DFT results

Formula, Space group, System, Theory, Remark, Result
HfZrSe4, -, two-dimensional (2D) nanosheet, DFT (PBEsol), -, electron affinity χ 5.16 eV
gallium monophosphide, -, "uniaxial ε_[110] = +2%, ε⊥ = 0", GFN1-xTB (tight binding), -, wavenumber of the lowest-lying optical phonon at the Brillouin zone centre (negative if imaginary) 283.0 cm⁻¹
ZrVSiN, R3m, -, r2SCAN meta-GGA, -, cell volume per atom 13.5 Å^3/atom
Ta2SiGe, Pmmm, -, MACE-MPA-0 (machine-learned potential), -, cell volume per atom 16.3 Å^3/atom
Al2AsBi, P3m1, -, HSE06 hybrid DFT, "doubtful: the step to a band edge, which was taken from another method's bands, may not hold here", calculated band gap 0.25 eV
Li2SnMoO6, R-3, -, DFT-LDA, -, static relative permittivity 27.9
ZrSSe, P3m1, lattice fixed to that of SnSSe, GW (G₀W₀@PBE), -, calculated Eg (direct) 2.011 eV
Si5C, P3m1, lattice fixed to that of Ge5C, SCAN, -, electronic DOS in a window of about ±0.2 eV centered on the Fermi energy 0.044 states/eV per atom
La4Y2O9, C2/m, at 15 GPa, DFT (PBEsol), -, conduction-band effective mass 1.10 m_e
AgAuO2, P-3m1, -, DFT (PBE), doubtful: it includes the strain energy of another functional's geometry, enthalpy of formation 0.24 eV per atom
Ti3LaB, Pm-3m, -, DFT-LDA, doubtful, electronic DOS in a window of about ±0.2 eV centered on the Fermi energy 1.426 states/eV per atom
LiAg3H4F8, R-3m, at 1.5 gigapascals, PET-MAD-S 1.6 (machine-learned potential), -, cell volume per atom 12.0 Å^3/atom
HfCrNbN3, I4mm, -, DFT (PBE), -, cell volume per atom 10.7 Å^3/atom
fluorite-type CoSi2, Fm-3m, -1.5% biaxial strain in the (001) plane, DFT (PBE), -, electronic DOS in a window of about ±0.2 eV centered on the Fermi energy 0.347 states/eV per atom; average Fermi velocity 7.336 10⁵ m/s; E_strain 3.294 meV atom⁻¹; half-trace of the in-plane stress tensor (compression negative) -2.794 GPa
SrCd2As2, P-3m1, under biaxial strain of +1.2% in the (0001) plane, PET-MAD-S 1.6 (machine-learned potential), -, cell volume per atom 26.2 Å^3/atom
Cs2RbMnO3, P2_12_12_1, -, r2SCAN meta-GGA, -, net spin moment 0.00 μB/atom
Li2CdSiSe4, I-4, -, MACE-MPA-0 (machine-learned potential), -, bulk modulus K 32 GPa
Cs2Au2Br5Cl, Fmm2, under biaxial strain of +1.5% in the (001) plane, DFT (PBE), -, calculated band gap 0.91 eV
aluminum orthoniobate, P-42_1m, -, DFT (PBE), doubtful, hole effective mass (harmonic mean over directions) 3.273 m_e
Se, P3121, +2% uniaxial strain along [0001], optB88-vdW, -, E_strain 1.928 meV atom⁻¹; axial stress under uniaxial loading (tensile positive) 1.142 GPa
VMoN2, P-3m1, -, revPBE, -, enthalpy of formation -0.81 eV per atom
IrNi3Si4, Pmc2_1, -, PBE+rVV10L, -, electronic DOS in a window of about ±0.4 eV centered on the Fermi energy 0.300 states/eV per atom
Sc4InN5, I4/mmm, "+3% uniaxial strain along [110], other dimensions held", DFT (PBEsol), doubtful, E_strain 10.77 meV atom⁻¹
MgSnO2, P3m1, -, HSE06 hybrid DFT, -, calculated band gap 0.00 eV